Computed values

Task: estimate the DFT-PBE result for the (001) surface of InCl (space group Cmcm) (20.3 Å film).
Answer: conduction band minimum below the vacuum level 3.36 eV

Q: What does PBE0@PBE give for a neutral vacant S site (next to 2 Sn and 1 Zr) in a sheet of ZrSn₂S₆ (27-atom cell) (remark: doubtful)?
A: The conduction band minimum below the vacuum level is 4.66 eV.

Q: What does DFT-PBE give for the AgCuBr₂ (112̄0) surface (space group R3m) (8.4 Å film)?
A: The conduction band minimum below the vacuum level is 4.21 eV.

Q: What does PBE+D3(BJ) give for a sheet of Sb₂Se₃ (space group Pnma) (2 layers)?
A: The conduction band minimum below the vacuum level is 4.22 eV.
In the lab, Sb2Se3 (Pnma) shows an electron affinity of 4.15 eV.

Q: What does DFT-PBEsol give for the CsRbCu₂O₄ (010) surface (space group Amm2) (7.6 Å film)?
A: The conduction band minimum below the vacuum level is 3.42 eV.

Task: estimate the HSE06@PBE result for the alpha-quartz SiO₂ (0001) surface (14.7 Å film).
Answer: conduction band minimum below the vacuum level 4.29 eV
In experiments on SiO2 (amorphous), the electron affinity is 0.9 eV (298 K).

Q: What does DFT-PBEsol give for the wurtzite BP (101̄0) surface (space group P6₃mc) (13.8 Å film)?
A: The conduction band minimum below the vacuum level is 4.54 eV.

Q: What does DFT-r2SCAN give for the α-LiFeO2-type LiInO₂ (100) surface (6.5 Å film)?
A: The conduction band minimum below the vacuum level is 3.25 eV.

Q: What does r2SCAN+D3(BJ) give for the InGaS₃ (010) surface (space group Cm) (7.6 Å film)?
A: The conduction band minimum below the vacuum level is 4.48 eV.

Task: estimate the DFT (LDA) result for a sheet of PtPdS₄ (space group P2/m) (1 layer).
Answer: conduction band minimum below the vacuum level 5.10 eV

Task: estimate the rSCAN result for a sheet of MoS₂.
Answer: conduction band minimum below the vacuum level 4.50 eV

Task: estimate the PBE+D3(BJ) result for the In₃Al₂As₂Sb₃ (100) surface (space group Imm2) (4.4 Å film).
Answer: conduction band minimum below the vacuum level 3.90 eV

Q: What does DFT-HSE06 give for the (110) surface of ZnTe (space group F-43m) (4.3 Å film)?
A: The conduction band minimum below the vacuum level is 2.61 eV.
In the lab, ZnTe (cubic, F-43m) shows an electron affinity of 3.5 eV.

Task: estimate the PW91 result for a (11-20) film of GaAlN2 (about 8 Å thick, with Y for the outermost Al).
Answer: conduction band minimum below the vacuum level 2.00 eV

Task: estimate the optB86b-vdW result for the quartz-type GeO₂ (0001) surface (5.8 Å film).
Answer: conduction band minimum below the vacuum level 6.45 eV

Task: estimate the HSE06@PBE result for a sheet of ordered Sn₀.₅Ge₀.₅Se (space group P2₁/m) (1 layer) (remark: doubtful).
Answer: conduction band minimum below the vacuum level 3.10 eV

Task: estimate the DFT-PBEsol result for a sheet of Pd₂Pt₂TeSe₃S₄ (remark: doubtful).
Answer: conduction band minimum below the vacuum level 3.97 eV

Q: What does HSE06@PBE give for the HfO₂ (010) surface (space group Pca2₁) (10.0 Å film)?
A: The conduction band minimum below the vacuum level is 2.89 eV.
In the lab, HfO2 (phase not stated) shows an electron affinity of 2.5 eV.

Q: What does RPBE give for a sheet of α-PbO (4 layers)?
A: The conduction band minimum below the vacuum level is 2.25 eV.

Task: estimate the SCAN result for a (110) film of GaP (about 8 Å thick, with Sb for the outermost P).
Answer: conduction band minimum below the vacuum level 3.92 eV

Q: What does r2SCAN+rVV10 give for a sheet of Sb₂OTe₂ (space group C2/m) (2 layers)?
A: The conduction band minimum below the vacuum level is 4.16 eV.

Q: What does DFT-PBE give for the Te-I (0001) surface (5.9 Å film)?
A: The conduction band minimum below the vacuum level is 5.09 eV.
Experimentally, Te (P3121) has an electron affinity of 4.6 eV.

Q: What does DFT-PBE give for the scheelite-type HfGeO₄ (001) surface (5.3 Å film)?
A: The conduction band minimum below the vacuum level is 4.21 eV.

Q: What does SCAN give for the KO₃Br (112̄0) surface (space group R3m) (9.1 Å film)?
A: The conduction band minimum below the vacuum level is 2.28 eV.